We ran a mean-field microkinetic model on r²SCAN+rVV10//rev-vdW-DF2 (worse than guessing on published processes) on thermal ALD of Ru on Ru(0001) from RuCl4, then O2, then CH3OH (doses: 10 Pa for 2 s then 100 Pa for 10 s then 100 Pa for 10 s, with 5 s purges) (remark: this model missed its lab check; the precursor may be bound too weakly, as this method favours another spin; no growth of Ru, with solid RuO2 favoured; that may be false, as this functional puts deposition too far uphill) and found that its net growth per cycle (GPC) of Ru at 100 °C is 0.00 atoms/nm², its net growth per cycle (GPC) of Ru at 200 °C is 0.00 atoms/nm² and its net growth per cycle (GPC) of Ru at 300 °C is 0.00 atoms/nm².
We ran RPBE//rev-vdW-DF2 on atomic Ni adsorbed on Ni(111) (remark: the same calculation in rev-vdW-DF2 missed its lab check) and found that its formation energy with respect to Ni(s) is 1.05 eV.
When interstitial Zn in InGaZnO4 in P2/m (Ga and Zn ordered in rows, charge +2, on the In site with 6 O at 2.17 to 2.23 Å) is calculated with r2SCAN meta-GGA (remark: metastable, as the same atoms form a lower defect), the QTAIM charge of a single O atom 3.2 Å away from the defect centre is -1.32 e, the QTAIM charge of a single O atom 3.3 Å away from the defect centre is -1.32 e, the Zn Bader charge (mean of 2 atoms, 3.6 Å from defect centre) is 1.32 e, the QTAIM charge of a single Ga atom 3.7 Å away from the defect centre is 1.92 e, the Zn Bader charge (mean of 2 atoms, 3.9 Å from defect centre) is 1.33 e and the QTAIM charge of a single Ga atom 3.9 Å away from the defect centre is 1.93 e.
We ran HSE06 hybrid DFT on the (Hᵢ + v_Ga) complex in gallium monoarsenide (charge 0, spin 1, about Cs symmetry, nucleus: As with 4 Ga at 2.45 to 2.48 Å, 4.08 Å from the atom with the most spin, mean of 2 alike) (remark: the ground state is unsure) and found that its CQ(⁷⁵As) is 16.3 MHz, its η is 0.45, its N↑ − N↓ in the atom's Voronoi cell is 0.045 electrons, its l = 0 projected spin population in the atom's PAW sphere is 0.002 electrons and its atomic p spin population ρp (PAW sphere) is 0.025 electrons.
We ran r2SCAN meta-GGA on P on O's site in alpha-quartz SiO2 in P3221 (net spin 1 μB at charge +2 and 2 μB at charge +1, in a metastable form at charge +2) (remark: it has rearranged away from the named sites; the spin is unsure; a lower electronic state was found; one vibration describes it poorly; such barriers missed their lab check, and real ones can be far lower) and found that its classical barrier to hole trapping by the defect in charge state +1, from configuration-coordinate curves is 0.45 eV.
We ran r²SCAN with HSE06 band edges on the Mg_Ge defect in zinc-blende Ge₀.₅Si₀.₅ (remark: a charge may not be stable) and found that its maximum stable charge state, q_max is 0.00 e.
We ran r2SCAN meta-GGA on Snᵢ diffusion in indium monophosphide (path: the lowest for long-range travel, charge +2) and found that its migration barrier is 0.94 eV.
We ran PBEsol on HSE06 geometries on the Ti_Hf defect in m-hafnium(IV) oxide (charge +1, spin 1/2, about C1 symmetry, nucleus: O with 3 Hf at 2.03 to 2.18 Å, 2.76 Å from the atom with the most spin) and found that its ¹⁷O Fermi contact term is -4.63 MHz, its ¹⁷O axial hyperfine parameter b with A∥ = a + 2b is -9.44 MHz and its N↑ − N↓ in the atom's Voronoi cell is 0.060 electrons.
We ran LAK on r²SCAN geometries on an In atom (bonded to 5 O; to 6 O without the defect; 2.41 Å from the defect) at an O vacancy (charge +2; the missing O was bonded to 4 In; nearest metals In at 2.2 Å, In at 2.4 Å, In at 2.4 Å, In at 2.7 Å and In at 4.0 Å) in amorphous In₂O₃ (a-In₂O₃) (remark: such values missed their lab check, which had only other elements; a learned potential made the glass; the sign means little, as η is near 1) and found that its ¹¹⁵In quadrupolar coupling constant C_Q is -195 MHz.
We ran HSE06 hybrid DFT on N on Se's site in free-standing monolayer InSe (remark: such sites, shapes and spins missed their lab check) and found that its spin magnetic moment per supercell, charge state +1 is 0.0 μ_B, its separation between the N atom and its closest neighbour, In, for q = +1 is 2.00 angstrom, its q_Bader(N), charge state +1 is -1.47 e, its spin magnetic moment per supercell, charge state 0 is 1 μ_B, its separation between the N atom and its closest neighbour, In, for q = 0 is 2.17 angstrom and its q_Bader(N), charge state 0 is -1.17 e.
We ran HSE06 hybrid DFT on the Tc_Si defect in elemental silicon (charge 0, spin 1/2, about D2d symmetry, nucleus: Si with 4 Si at 2.36 Å, 7.69 Å from the atom with the most spin, mean of 4 alike) and found that its N↑ − N↓ in the atom's Voronoi cell is 0.002 electrons.
We ran r²SCAN+rVV10 on Pb-substituted polar orthorhombic Hf₀.₅Zr₀.₅O₂ with Pb on 3.12% of cation sites and 1.56% of the O sites vacant to compensate it (zero stress, single Zr₁₆Hf₁₅PbO₆₃ SQS cell, homogeneous polarization switching with polar and spacer layers interchanged) and found that its mean anion–cation relative displacement is 0.548 angstrom and its average effective charge carried by an anion during switching is -1.96 e.
We ran r²SCAN + Boltzmann transport with a constant relaxation time on ZrSiTe in P4/nmm (r2SCAN structure) (remark: this method missed its lab check on Hall coefficients for a constant mean free path; without dispersion, so weakly bound layers or chains may lie too far apart; so anisotropic that a polycrystal's value can lie far from the mean) and found that its ordinary Hall coefficient R0 at 295 K in a weak field parallel to a (negative for electron-like carriers) is -6.00 ×10⁻¹⁰ m³/C, its ordinary part of the weak-field Hall coefficient at 295 K for H//c (RH < 0 if electron-like) is 1.07 ×10⁻¹⁰ m³/C and its ordinary RH at 295 K (low-field limit, directional average, negative if electron-like) is -3.65 ×10⁻¹⁰ m³/C.
We ran HSE06 on r²SCAN+rVV10 geometries on antipolar orthorhombic (Pbca) Hf₀.₅Zr₀.₅O₂ doped with 6.25 cat.% Si (Hf₁₅Zr₁₅Si₂O₆₄ SQS supercell, one configuration, matched to the polar phase's (001) plane at -1% biaxial strain, own lowest-energy orientation) (remark: not checked against measurements) and found that its calculated band gap (counting any defect levels) is 5.26 eV.
When the reaction (Cp)* → CHCHCHCHCH* on Ni/Si-terminated NiSi(111) is calculated with rev-vdW-DF2, the r‡(C–C), breaking bond is 2.28 angstrom, the ν‡ (magnitude of the imaginary frequency, fixed slab) is 275 cm⁻¹, the net adsorbate charge at the transition state from Bader analysis is -2.18 e and the ZPE difference between transition state and initial state is -0.09 eV.
When an H atom (neighbours Ga at 1.60 Å (which has 3 O), In at 1.92 Å (5 O); nearest O at 2.41 and 2.51 Å) at an O vacancy holding two H (charge +2; as one H on metal and a hydroxyl; the missing O was bonded to 2 In, 1 Ga and 1 Zn; nearest metals Ga at 1.8 Å, In at 2.2 Å, Zn at 2.5 Å, In at 2.5 Å and In at 3.6 Å) in amorphous multicomponent oxide with In, Ga and Zn cations in a mole ratio of 2:3:1 is calculated with r2SCAN meta-GGA (remark: such values missed their lab check, which had only other elements; a learned potential made the glass), the C_Q (e²qQ/h) of ²H is 0.102 MHz and the quadrupole asymmetry parameter η is 0.08.
When a single Mo adatom on Rh(111) under 3% of biaxial tension is calculated with transition-state theory on PBEsol (remark: not checked against measurements), the adatom hop rate per path along the easy diffusion direction at 25 °C is 19000 s⁻¹, the adatom hop rate per path along the easy diffusion direction at 100 °C is 890000 s⁻¹, the adatom hop rate per path along the easy diffusion direction at 250 °C is 6.9e+07 s⁻¹ and the adatom hop rate per path along the easy diffusion direction at 400 °C is 7.7e+08 s⁻¹.
When the gas-phase ligand exchange SiHCl3 + Al(C2H5)3 → SiCl3CH2CH3 + AlH(C2H5)2 is calculated with transition-state theory with Eckart tunneling on r²SCAN-D4//ωB97X-D3(BJ) (remark: not checked against measurements), the log10(k∞/cm³ molecule⁻¹ s⁻¹) at 100 °C is -25.6, the log10(k∞/cm³ molecule⁻¹ s⁻¹) at 200 °C is -23.6, the log10(k∞/cm³ molecule⁻¹ s⁻¹) at 300 °C is -22.3 and the log10(k∞/cm³ molecule⁻¹ s⁻¹) at 400 °C is -21.3.
We ran HSE06 + Boltzmann transport with a constant mean free path on YAlGe in Cmcm (r2SCAN structure, axes a < c < b) (remark: the same calculation in r2SCAN missed its lab check; so anisotropic that a polycrystal's value can lie far from the mean) and found that its apparent carrier conc. n_Hall at 295 K (from magnitude of avg. RH) is 1.53 ×10²² cm⁻³ and its Hall mobility μH at 295 K per nanometer of mean free path is 1.95 cm²/Vs.
When the (Hᵢ + v_O) complex in ordered Hf₀.₅Zr₀.₅O₂ in Pc (polar orthorhombic phase, Hf and Zr in alternate (001) planes, charge -2, at a 3-fold site of O, C1 symmetry, local vibrational mode: the highest of 2) is calculated with RPBE at r²SCAN's lattice, the harmonic vibrational wavenumber is 1583 cm⁻¹.
We ran scalar-relativistic ωB97M-V on an isolated pair of neutral Br and Re atoms (lowest electronic state found, head-on collision, by centre-of-mass energy) (remark: not checked against measurements; lacks spin-orbit coupling, which matters here) and found that its r_min at 1 eV is 1.880 angstrom, its r_min at 3 eV is 1.804 angstrom, its r_min at 10 eV is 1.645 angstrom, its r_min at 30 eV is 1.434 angstrom and its r_min at 100 eV is 1.167 angstrom.
We ran r2SCAN meta-GGA on Ge-doped m-ZrO₂ (P21/c), 6.25 cat% Ge (Zr₃₀Ge₂O₆₄ SQS supercell, one configuration, matched to the polar phase's (111) plane at -2% biaxial strain, own lowest-energy orientation) (remark: not checked against measurements; the monoclinic phase is strongly distorted) and found that its pseudocubic lattice parameter, shortest axis is 5.068 angstrom, its intermediate-length cell edge in the pseudocubic setting is 5.166 angstrom and its pseudocubic long-axis length is 5.382 angstrom.
We ran r²SCAN on r²SCAN+rVV10 geometries on a surface N atom (bonded to 3 H; 2.8 Å above the adsorbate-free surface's top heavy atom) beside reacted HF (split into F (on Al) and H (on N)) on AlN(0001), with NH2 on three in four of the top Al atoms and NH3 on the rest (coverage 1.00 per nm²) (remark: the slab has an unscreened polarization field; other products may be lower) and found that its ground-state QTAIM charge of N is -1.23 e and its Bader charge on N in the core-hole state, including the charge of the hole is -1.23 e.
When the gas-phase dissociative electron attachment e⁻ + Zr(SiH3)(OMe)3 → Zr(SiH3)(OMe)2 + OCH3⁻ is calculated with r²SCAN-D4//ωB97X-D3(BJ) (remark: not checked against measurements), the thermochemical threshold at 0 K is 3.54 eV.